Computed values

compound & symmetry & system & functional & remark & result & experimental value \\
\hline
Y2Si2O7 & P21/m & (103) surface, ending in Si (out of SiO2) over half a plane of Y2O3, 2 O (out of SiO2) and SiO2 & r2SCAN & - & E − E$_{VBM}$ of occupied surface states 1.02 eV; energy of the lowest unoccupied surface state below the CBM 2.05 eV; half the trace of the surface stress tensor (tensile positive) 0.8 N/m & - \\
Au$_{2}$SeTe & Cm, monoclinic & - & r2SCAN+rVV10 & - & shortest Au–Se bond length 2.46 Å; shortest Au–Te bond length 2.60 Å & - \\
Cr$_3$IrN (110) surface & Pm-3m, no. 221 & terminated by half a layer of Cr, with CrIrN beneath & r2SCAN & - & workfunction 3.86 eV & - \\
zinc telluride (ZnTe) & F-43m, no. 216 & interstitial Cr atom ($\mathrm{Cr_{i}}$), in the growth that favours it most & r2SCAN+rVV10 with HSE06 band edges & - & defect formation enthalpy with the Fermi energy at midgap 1.79 eV & - \\
DyMoO$_4$Cl & C2/m, no. 12 & interstitial H atom ($\mathrm{H_{i}}$) & r2SCAN with HSE06 band edges & 4f levels left out & (1+/0) charge transition level above the VBM 2.70 eV; (1+/0) charge transition level below the CBM 1.10 eV; (0/1-) charge transition level above the VBM 3.47 eV; (0/1-) charge transition level below the CBM 0.33 eV & - \\
NaTbP$_2$S$_6$ (101) surface & P-1, no. 2 & terminated by 2 S, with S beneath & r2SCAN & 4f levels left out & energy of the lowest unoccupied surface state below the CBM 0.13 eV; half the trace of the surface stress tensor (tensile positive) 0.3 N/m & - \\
Ba12V4O19 & C2/m & (001) surface, ending in half a plane of Ba2O over Ba & r2SCAN & - & surface energy γ 0.70 J/m2 & - \\
Cd2GeSiAs4 & I-4 & Cd vacancy, site 2c at 0 0.5 0.25, in the growth that favours it most & r2SCAN+rVV10 with HSE06 band edges & - & defect formation enthalpy with the Fermi energy at midgap 1.28 eV & - \\
tin(II) oxide carbodiimide (Sn$_2$O(CN$_2$)) & Pccn, no. 56 & N antisite on the Sn site (NSn), in equilibrium with the phases into which the crystal would decompose & r2SCAN with HSE06 band edges & - & E$_{form}$ at the VBM (q = 0) 3.17 eV; E$_{form}$ at the VBM (q = -1) 3.18 eV & - \\
WS2 & - & H migration by the interstitial mechanism, bulk 2H, charge +1 & RPA+ on HSE06's orbitals & The program warned of gap_may_close; this method missed its lab check & hopping barrier within the (0 0 1) plane 0.36 eV & - \\
KBi$_2$CuS$_4$ (110) surface & Cmc2$_1$, no. 36 & S-terminated, with K beneath & r2SCAN & - & displacement of surface sulfur atoms away from the middle of the slab -0.06 Å & - \\
Cu$_2$SiS$_3$ & Cmc2$_1$, no. 36 & Si antisite on the S site (SiS), site 4a at 0 0.34 0.84 & HSE06 & further charges may be stable & 300 K emission peak width (FWHM) for capture of a CBM electron by the 0 charge state 0.24 eV & - \\
AgMo$_6$Te$_6$ (10-1) surface & C2/m, no. 12 & Te-terminated, with Te and Mo beneath & r2SCAN+rVV10 & - & workfunction 5.07 eV & - \\
Y$_3$Si (100) surface & Pnma, no. 62 & terminated by 2 Y, with Si beneath & r2SCAN & - & displacement of surface yttrium atoms away from the middle of the slab -0.51 Å & - \\
ordered Mg$_{0.25}$Cd$_{0.75}$S & P-43m, no. 215 & Cd antisite on the S site (CdS) & HSE06 & - & (2+/1+) charge transition level above the VBM 2.04 eV; (2+/1+) charge transition level below the CBM 0.66 eV; (1+/0) charge transition level above the VBM 2.07 eV; (1+/0) charge transition level below the CBM 0.63 eV & - \\
Ag$_{10}$Si$_3$S$_{11}$ & P-1, no. 2 & substitutional Cr on the Ag site (CrAg), site 2i at 0.01 0.27 0.31, in the growth that favours it most & r2SCAN with HSE06 band edges & - & defect formation enthalpy with the Fermi energy at midgap 1.54 eV & - \\
SiC & P63mc & - & r2SCAN & - & theoretical band-gap energy 2.34 eV & SiC (6H, P63mc): band gap 3.02 eV (low temperature) \\
ordered BeSe$_{0.5}$S$_{0.5}$ & I-42d, no. 122 & Se self-interstitial ($\mathrm{Se_{i}}$) & HSE06 & - & (2+/1+) charge transition level above the VBM 0.64 eV; (2+/1+) charge transition level below the CBM 3.05 eV; (1+/0) charge transition level above the VBM 0.68 eV; (1+/0) charge transition level below the CBM 3.01 eV & - \\
AgAlGe2O6 & C2/c & N on O's site, site 8f at 0.15 0.46 0.47 & DD-RSH-CAM & further charges may be stable & (1+/0) charge transition level above the VBM 1.09 eV; (1+/0) charge transition level below the CBM 4.44 eV; (0/1-) charge transition level above the VBM 3.21 eV; (0/1-) charge transition level below the CBM 2.31 eV & - \\
strontium orthostannate (Sr$_2$SnO$_4$) & P4$_2$/ncm, no. 138 & (110)-oriented surface, Sr$_2$SnO$_4$-terminated, with O beneath, from the bulk band edges & r2SCAN & - & ionization energy 4.95 eV & - \\
PbZrO3 & Pbam & (001) surface, ending in 2 O over 2 Zr, from the bulk band edges & r2SCAN & - & ionization energy 5.28 eV & - \\
CaPdIn$_2$ (001) surface & Cmcm, no. 63 & In-terminated, with CaPd beneath & r2SCAN & - & half the trace of the surface stress tensor (tensile positive) 0.7 N/m & - \\
Si$_2$(CN$_2$)N$_2$ & Aea2, no. 41 & interstitial Cu atom ($\mathrm{Cu_{i}}$) & r2SCAN with HSE06 band edges & further charges may be stable & emission linewidth at 300 K for hole capture by the -1 charge state 0.80 eV & - \\
BaGeSi$_3$O$_9$ & P-6c2, no. 188 & O self-interstitial ($\mathrm{O_{i}}$) & r2SCAN with HSE06 band edges & further charges may be stable & (0/1-) charge transition level above the VBM 2.53 eV; (0/1-) charge transition level below the CBM 3.47 eV; (1-/2-) charge transition level above the VBM 2.79 eV; (1-/2-) charge transition level below the CBM 3.21 eV & - \\
monoclinic Sr$_2$CaWO$_6$ & - & interstitial H atom ($\mathrm{H_{i}}$) & r2SCAN with HSE06 band edges & further charges may be stable & no. of unpaired e⁻ (charge +1) 0.00; no. of unpaired e⁻ (charge 0) 1 & - \\
Sr$_2$BiInSe$_5$ (010) surface & Cmc2$_1$, no. 36 & Se-terminated, with Se beneath, from the bulk band edges & r2SCAN+rVV10 & - & ionization energy 5.96 eV & - \\
C$_{14}$H$_{14}$Cl$_2$N$_4$Zn & P2$_1$, no. 4 & vacant Cl site (VCl), site 2a at 0.08 0.18 0.37 & r2SCAN+rVV10 with HSE06 band edges & - & ZPL for capture of a valence-band hole (initial charge state 0) 3.31 eV; Franck–Condon relaxation energy on hole trapping by the 0 charge state 1.37 eV; average vibrational quantum for hole capture by a center of charge 0 33 meV; HR factor S, lower limit (h⁺ capture, charge state 0) 41.8; classical barrier for nonradiative hole capture in charge state 0 0.68 eV; luminescence peak if a centre of charge 0 captures a hole radiatively 1.94 eV & - \\
monoclinic silver(I) thiocyanate (10-1) surface & - & terminated by half a layer of Ag$_2$N$_2$, with C beneath, from the bulk band edges & r2SCAN & - & ionization energy 5.69 eV & - \\
Ca$_5$Ag$_3$ (110) surface & I4/mcm, no. 140 & terminated by half a layer of Ca$_2$Ag$_2$, with 2 Ca beneath & r2SCAN & - & workfunction 2.79 eV & - \\
strontium orthogermanate (Sr$_2$GeO$_4$) & Pna2$_1$, no. 33 & substitutional N on the O site (NO), site 4a at 0.25 0.51 0.36 & r2SCAN with HSE06 band edges & - & zero-phonon line for electron capture in charge state 0 2.87 eV; structural relaxation energy after a defect of charge 0 captures an electron 1.11 eV; mean energy of the phonons coupled to electron capture by a center of charge 0 52 meV; lower bound on the HR factor for electron capture at charge 0 21.2; classical barrier for nonradiative electron capture in the 0 charge state 0.70 eV; emission peak energy for radiative electron capture in charge state 0 1.76 eV & - \\
YSi$_3$N$_5$ & P2$_1$2$_1$2$_1$, no. 19 & substitutional Mg on the Y site (MgY) & r2SCAN with HSE06 band edges & further charges may be stable & no. of unpaired e⁻ (charge 0) 1; no. of unpaired e⁻ (charge -1) 0.00 & - \\
Hg2(AsO4)F & C2/c & Co on Hg's site, site 8f at 0.15 0.39 0.84 & r2SCAN with HSE06 band edges & - & (1+/0) charge transition level above the VBM 1.39 eV; (1+/0) charge transition level below the CBM 0.82 eV & - \\